DFT results

amorphous-phase CaMgSi2O6, reaction Ca-O + H2O → Ca-OH + H-O of one molecule with one Ca-O bond, at one 2.36 Å bond picked as typical, with the attacked Ca bonded to 6 O, and the leaving O to 1 Si, 1 Mg and 1 Ca at angles of 104° and 129° to the bond, in the product by r2SCAN+rVV10 (remark: a learned potential made the glass; other bonds change too; the attacked bond doesn't fully break) → net atomic charge on the attacked Ca (Bader) 1.63 e, AIM charge on the departing oxygen atom -1.53 e, partial charge (Bader) on the molecule's O -1.46 e, QTAIM charge of the transferred H atom 0.67 e